Computed values

[vdW-DF-cx] B1 indium monoarsenide (110), 8.0 Å thick layer: work function = 4.84 eV; vs measured: InAs (F-43m): work function 4.9 eV (single crystal, (110) face, n-type)
[PBEsol] orthorhombic Co3Si (100) (space group Cmcm, no. 63), 9.3 Å thick layer: work function = 4.87 eV
[PBEsol] Mg2MnNi3 (space group P63/mmc): calculated band gap = 0.00 eV
[SevenNet-l3i5 (machine-learned potential)] cubic Sc2PtPd (space group Fm-3m, no. 225): volume = 18.1 Å³/atom
[BEEF-vdW] cubic Pd3In (space group Pm-3m, no. 221), Au substitutional on In (AuIn), on 1 of 8 sublattice sites (remark: doubtful: it includes the strain energy of another functional's geometry): substitution energy = 1.47 eV
[PBEsol] triclinic Ge3STe2 (space group P1, no. 1), neutral Te monovacancy (VTe) (site 1 of 4), periodic cell with 48 atoms: mean outward shift of the defect site's first shell of neighbours = -0.670 Å, largest shift of a host atom = 3.252 Å
[PET-OMAD-S (machine-learned potential)] orthorhombic Ba2SeTe (space group Pmmn, no. 59): bulk modulus = 34 GPa
[HSE06] In2GaAlTe4 (space group I-42m): lattice constant a = 8.538 Å, lattice constant c = 6.772 Å, density = 5.629 g/cm³, mean distance to the nearest neighbour = 2.827 Å, shortest distance between two atoms = 2.639 Å
[SevenNet-l3i5 (machine-learned potential)] tetragonal SrMgAg5 (space group I-4m2, no. 119), neutral Ag monovacancy (VAg) (11-fold site), 28-atom simulation cell, with respect to the elemental phases: formation energy = 0.54 eV
[r²SCAN] CdHg3Zn2S6 (space group P3m1), Mg substituting for Zn (site 2 of 2), 1 in 6: substitution energy = -1.50 eV
[r²SCAN] triclinic FeGe5N6O3 (space group P1, no. 1), widely separated impurity pair: calculated widest gap near the Fermi level = 0.639 eV, calculated gap between filled and empty levels = 0.222 eV
[PBEsol] cubic Y2PdGa (space group Fm-3m, no. 225): volume = 21.5 Å³/atom
[HSE03] triclinic La8CuSn2 (010) (space group P-1, no. 2), 12.9 Å thick layer: calculated band gap = 0.00 eV
[HSE06] Ti4TaRu5 (space group P4/mmm), (110) surface, 4.3 Å film: calculated band gap = 0.00 eV
[r2SCAN+SOC] LaZrPd2Sb2 (space group P-3m1), (10-10) surface, 7.9 Å film: surface energy = 1.16 J/m2
[r²SCAN] ScMn3Ni8 (space group P3m1), Zn substituting for Ni (site 1 of 4), 1 in 24: lattice constant a = 4.739 Å, lattice constant c = 7.676 Å, mean distance from the doped site to its 6 nearest neighbours = 2.378 Å, change in volume per atom = 0.605 %
[r²SCAN] monoclinic Sc5Bi2Sb2Te (space group C2/m, no. 12): volume = 26.2 Å³/atom
[PBEsol] monoclinic InAl2As3 (010) (space group Cc, no. 9), 12.3 Å thick layer: calculated band gap = 1.01 eV
[PET-OMAD-S (machine-learned potential)] monoclinic BiAs7Se12 (space group Pm, no. 6) (remark: doubtful: the cell and its end members may not have kept one structure): energy of mixing from Bi2Se3 and As2Se3 in the Pnma structure = 9.109 meV/atom
[r2SCAN+rVV10] Ag2BiInS4 (space group Pmn21), Hg substituting for In, 1 in 4 (remark: doubtful: it includes the strain energy of another functional's geometry): substitution energy = 2.28 eV
[PBEsol] tetragonal CaFeNiSi2 (100) (space group I-4m2, no. 119), 7.7 Å thick layer: surface energy = 1.87 J/m2
[PET-MAD-S 1.6 (machine-learned potential)] ScHf2ZrN4 (space group P2/m), neutral N vacancy (next to 3 Hf, 1 Sc and 2 Zr), 32-atom cell, from the pure elements: formation energy = 3.72 eV
[HSE06] rhombohedral Sr2Ca2MgIn3 (space group R3m, no. 160): formation energy = -0.39 eV/atom
[HSE06] trigonal Ni2In2Bi (11-20) (space group P3m1, no. 156), 6.6 Å thick layer: work function = 4.29 eV
[r²SCAN] trigonal Ti3NbAl2C2 (space group P3m1, no. 156), neutral Ti monovacancy (VTi) (site 2 of 3), 32-atom simulation cell, with respect to the elemental phases: formation energy = 5.89 eV
[GW (G0W0@r2SCAN)] triclinic MgMo3S4 (space group P-1, no. 2), Se substitutional on S (SeS) (site 3 of 4), on 1 of 16 sublattice sites: calculated widest gap near the Fermi level = 1.678 eV, calculated gap between filled and empty levels = 1.678 eV
[HSE06+BSE] Rb2AuCuTe2, (100)-oriented slab, about 8 Å thick, orientation given in the ordered crystal's axes, with cesium in place of the outermost rubidium: binding energy of the lowest direct exciton = 0.880 eV, energy of the lowest bright exciton = 1.266 eV
[r²SCAN] ZnIn2S2Se2 (space group P1), Cl substituting for S (site 2 of 2), 1 in 10: substitution energy = 0.84 eV
[HSE06] TaW3Co6 (space group P1) (remark: doubtful: it includes the strain energy of another functional's geometry): energy of mixing from Ta2Co3 and W2Co3 in the Fdd2 structure = -3.124 meV/atom
[r²SCAN] orthorhombic La3CeCo2Ni2N2 (space group Fmmm, no. 69) (remark: doubtful): formation energy = -0.57 eV/atom
[rev-vdW-DF2] hexagonal HfTiN2 (space group P6_3/mmc, no. 194), neutral Hf monovacancy (VHf), periodic cell with 32 atoms: density of states within about 0.4 eV of the Fermi level = 0.330 states/eV per atom
[HSE06] tetragonal SrCaAg (space group I4mm, no. 107): density of states within about 0.4 eV of the Fermi level = 0.716 states/eV per atom